carbon substituted for germanium or silicon at the interface of Ge grown on Si(001), 1.69×10¹⁴ per cm² / r2SCAN / relative energy when substituting for Ge in the bulk-like region of Ge (main interface site = 0): 0.41 eV
carbon sitting on arsenic or phosphorus sites where the In0.5Ga0.5P layer meets the underlying GaAs(001), 1.56×10¹⁴ per cm² / HSE06 / E(As site, bulk GaAs) − E(main interface site): -0.02 eV / solute energy measured from the principal interface site (substitutional for As, third GaAs atomic plane): 0.00 eV / relative energy E_rel at the arsenic site in the 1st atomic plane of GaAs (main interface site taken as zero): 0.00 eV / E(P site, bulk In0.5Ga0.5P) − E(main interface site): 0.25 eV
substitutional C on the N site at the AlN/GaN(0001) interface, 2.85×10¹⁴ per cm² / HSE06 / E(N site, bulk GaN) − E(main interface site): 0.00 eV / energy with respect to the main interfacial site when substituting for nitrogen in the fourth atomic layer of GaN: 0.00 eV / energy change on moving the impurity from the main interface site to the N site in the second atomic layer of GaN: 0.00 eV / E(N site, bulk AlN) − E(main interface site): 0.91 eV
Si0.5Ge0.5 on (110) Si with Se substitution for either Ge or Si at the interface, 1.19×10¹⁴ per cm² / HSE06 (remark: the alloy is an ordered stand-in) / relative energy when substituting for Si in the bulk-like region of Si (main interface site = 0): 0.05 eV / relative energy E_rel at the germanium site in the 1st atomic plane of Si0.5Ge0.5 (main interface site taken as zero): 0.00 eV / energy change on moving the impurity from the main interface site to the Ge site in the second atomic layer of Si0.5Ge0.5: 0.02 eV / E(Ge site, bulk Si0.5Ge0.5) − E(main interface site): -0.02 eV
interfacial Co occupying the Ti site in the C54-TiSi2(111)/Si(001) contact, 1.12×10¹⁴ per cm² / HSE06 (remark: an idealized interface; the same calculation in r2SCAN failed its lab check) / substitutional impurity energy on the Ti site in the second atomic layer of C54-TiSi2, relative to the main interface site: 0.00 eV / E_bulk − E_interface for a substitutional dopant on the Ti site of C54-TiSi2, with E_interface taken at the main interface site: 1.60 eV
aluminum sitting on germanium or silicon sites where the SiO2 layer meets the underlying Si0.75Ge0.25(001), 1.66×10¹⁴ per cm² / HSE06 (remark: energies inside the insulator are largely the cost of charging the slab; an idealized interface; this method failed its lab check) / E(Si site, bulk Si0.75Ge0.25) − E(main interface site): 0.90 eV / relative energy E_rel at the silicon site in the 1st atomic plane of Si0.75Ge0.25 (main interface site taken as zero): 0.00 eV
K as an interstitial at the interface of SiO2 on Si(001), rough model, 1.69×10¹⁴ per cm² / HSE06 (remark: a nearly equal site gives another shift; energies inside the insulator are largely the cost of charging the slab; a lone dopant may differ; an idealized interface; this method failed its lab check) / energy of an interstitial in bulk Si relative to the main interface site: 4.59 eV / energy of the interstitial configuration at the interface, measured from the primary interface site: 0.00 eV
platinum substitution for nickel at the type A interface between NiSi2(111) and Si(111), 1.95×10¹⁴ per cm² / HSE06 (remark: an idealized interface; the same calculation in r2SCAN failed its lab check) / energy change on moving the impurity from the main interface site to the Ni site in the second atomic layer of NiSi2: 0.00 eV / E(Ni site, bulk NiSi2) − E(main interface site): 0.12 eV
C in place of As at the interface of TiN(001) on In0.5Ga0.5As(001), 1.44×10¹⁴ per cm² / HSE06 (remark: an idealized interface; the same calculation in r2SCAN failed its lab check on Si and Ge) / E(As site, bulk In0.5Ga0.5As) − E(main interface site): 0.81 eV / solute energy measured from the principal interface site (substitutional for As, third In0.5Ga0.5As atomic plane): 0.00 eV
F as an interstitial at the interface of NiSi0.5Ge0.5(010) on Si0.5Ge0.5(001), 1.62×10¹⁴ per cm² / HSE06 (remark: another sort of site lies lower; a nearly equal site gives another shift; a lone dopant may differ; an idealized interface; the same calculation in r2SCAN failed its lab check) / E(interstitial in Si0.5Ge0.5 bulk) − E(main interface site): 1.12 eV / energy of the interstitial configuration at the interface, measured from the primary interface site: -0.03 eV / relative energy E_rel at the silicon site in the 1st atomic plane of NiSi0.5Ge0.5 (main interface site taken as zero): -0.05 eV / E(interstitial in NiSi0.5Ge0.5 bulk) − E(main interface site): 2.34 eV
Si(001)/Pt2Si(001) heterointerface with P atoms occupying Si sites, 1.69×10¹⁴ per cm² / HSE06 (remark: the contact is strongly strained; an idealized interface; the same calculation in r2SCAN failed its lab check) / relative energy when substituting for Si in the bulk-like region of Si (main interface site = 0): 0.28 eV / ΔE (substituting for Si in Si atomic layer 3, relative to the main interface site): 0.00 eV / substitutional impurity energy in the first atomic plane of silicon, referenced to the principal interfacial site: 0.03 eV / E(Si site, bulk Pt2Si) − E(main interface site): 0.97 eV
Si(001)/PtSi(001) heterointerface with Bi atoms occupying Si sites, 0.84×10¹⁴ per cm² / HSE06 (remark: an idealized interface; the same calculation in r2SCAN failed its lab check) / relative energy when substituting for Si in the bulk-like region of Si (main interface site = 0): 1.38 eV / ΔE (substituting for Si in Si atomic layer 3, relative to the main interface site): 0.46 eV / substitutional impurity energy in the first atomic plane of silicon, referenced to the principal interfacial site: 0.00 eV / E(Si site, bulk PtSi) − E(main interface site): 2.23 eV